Calculated properties

Within r2SCAN on HSE06 geometries, a N monovacancy (V<sub>N</sub>) in AlN (charge -2, spin 1/2, about Cs symmetry, nucleus: Al with 4 N at 1.87 to 1.91 Å, 3.35 Å from the atom with the most spin, mean of 2 alike) is found to have a quadrupole coupling eQVzz/h of ²⁷Al of -3.42 MHz and a net spin on the atom (in its Voronoi cell) of 0.004 electrons.
An Al monovacancy (V<sub>Al</sub>) in α-Al<sub>2</sub>O<sub>3</sub> (space group R-3c) (charge +1, spin 1, about C1 symmetry, nucleus: Al with 6 O at 1.84 to 1.96 Å, 1.91 Å from the atom with the most spin) was studied in r2SCAN on HSE06 geometries (remark: the state is in doubt), where its quadrupole coupling eQVzz/h of ²⁷Al equals 6.58 MHz and its net spin on the atom (in its Voronoi cell) equals -0.005 electrons.